Computed values

compound  case  functional  remark  energy of the segregated solute minus that of the solute on a substitutional site in bulk Cu [eV]
zirconium at a Σ = 17 (410)[001] symmetrical tilt boundary in an fcc copper bicrystal  solute replacing Cu at 2.2 Å from the GB plane, coverage of 1 atom per 0.79 nm²  r²SCAN  this method missed its lab check  -0.34